First-principles data

DD-PBE0 on HSE06 geometries gives a complex of B at the Al position and a H interstitial in w-AlN (charge 0, spin 1/2, about Cs symmetry, nucleus: Al with 4 N at 1.87 to 1.90 Å, 4.78 Å from the atom with the most spin, mean of 2 alike) (remark: this charge is never the stable one; the isotropic part lacks core polarization) a ²⁷Al Fermi contact coupling A_iso of 14.2 MHz and a b(²⁷Al) = (A∥ − A_iso)/2 of 0.81 MHz. r2SCAN on HSE06 geometries gives a complex of an O-site vacancy and a H interstitial in θ-Al2O3 (No. 12) (charge 0, spin 1/2, on the O site with 3 Al at a mean 1.79 Å, about Cs symmetry, nucleus: Al with 1 H at 1.72 Å and 5 O at 1.85 to 2.01 Å, 3.37 Å from the atom with the most spin) (remark: this charge is never the stable one; the isotropic part lacks core polarization) a ²⁷Al Fermi contact coupling A_iso of 241 MHz and a b(²⁷Al) = (A∥ − A_iso)/2 of 13.9 MHz.